First-principles data

crystal, space group, case, functional, result
infinite-layer CuO2Sr, -, -1.6% equibiaxial strain in (001), GGA-PBEsol, average volume per atom 12.7 A^3/atom
Ca2Ni2Re, C2/m, cell parameters taken from Ca2MnNi2, HSE06 hybrid DFT, calculated energy gap 0.00 eV
MoRu, P21/m, -, r2SCAN meta-GGA, mean density of states in a window of roughly ±0.2 eV centred on EF 1.008 states/eV per atom; isotropically averaged Drude plasma energy 7.438 eV; orientation-averaged ρλ product 5.472 10⁻¹⁶ Ω m²
Ba3La4S9, R3, -, GGA-PBEsol, average volume per atom 31.1 A^3/atom